formula & space group & system & method & enthalpy of formation [eV atom⁻¹] \\
\hline
monoclinic Cs$_2$AuCdAlSiP$_4$ & #3 & - & r2SCANh & -0.56 \\
tetragonal ThCu$_2$Si$_2$ & #139 & - & r2SCAN & -0.60 \\
Lu2Si2O7 & P41212 & - & r2SCAN & -3.48 \\
MgIn3N4 & P-43m & - & r2SCAN & -0.07 \\
YGe4 & Cmmm & - & r2SCAN & -0.25 \\
triclinic CsScSnS$_4$ & #2 & - & HSEsol & -1.38 \\
tetragonal LiMg$_3$Zr$_4$N$_8$ & #115 & - & r2SCAN & -1.47 \\
rhombohedral Sc$_6$IrO$_{12}$ & #148 & - & r2SCAN & -3.19 \\
Re3H & P-31m & - & r2SCAN & 0.00 \\
monoclinic BaS$_8$ & #5 & - & r2SCAN & -0.52 \\
half-Heusler TaCoSn & F-43m & - & r2SCAN & -0.25 \\
monoclinic lead metaniobate & #15 & - & r2SCAN & -2.61 \\
hexagonal Mo$_4$N$_3$H & #194 & - & PBEsol & -0.41 \\
tetragonal Zn$_2$GeSiAs$_4$ & #121 & - & r2SCAN+rVV10 & -0.21 \\
HfZrN2 & P63/mmc & - & r2SCAN & -1.99 \\
hexagonal YZnAl & #194 & - & r2SCAN & -0.52 \\
monoclinic K$_3$NaMg$_2$Si$_2$O$_8$ & #7 & - & r2SCAN+rVV10 & -2.71 \\
triclinic Cs$_4$Te$_3$SeS$_2$ & #2 & - & r2SCAN+rVV10 & -0.99 \\
rhombohedral Ba$_9$Sn$_5$Br$_{16}$ & #166 & - & r2SCAN & -2.08 \\
tetragonal AgCdZnAlTe$_4$ & #82 & - & r2SCAN & -0.50 \\
Na4BeN2 & R-3m & - & r2SCAN & -0.25 \\
rhombohedral CsRb$_2$TlRe$_4$Te$_8$Se$_2$ & #146 & - & r2SCAN+rVV10 & -0.48 \\
CaIn2O & P4/nmm & no spin & r2SCAN & -1.55 \\
orthorhombic NaAl(CN$_2$)$_2$ & #62 & - & r2SCAN+rVV10 & -0.59 \\
tetragonal MgAu$_2$O$_4$ & #141 & - & r2SCAN & -0.90 \\
BaGaSi5 & Pnma & - & r2SCAN & -0.18 \\
Tl3Te4 & I-43d & - & r2SCAN+rVV10 & -0.05 \\
NaNbO2 & P63/mmc & - & r2SCAN & -2.47 \\
orthorhombic bismuth scandate & #33 & - & r2SCAN & -2.54 \\
monoclinic ReWTaHf$_{3}$B$_{4}$ & Pm & - & r2SCAN & -0.75 \\
cubic ZrRuPo & #216 & - & r2SCAN & -0.52 \\
Y3Zr2In3 & P63/mcm & - & r2SCAN & -0.46 \\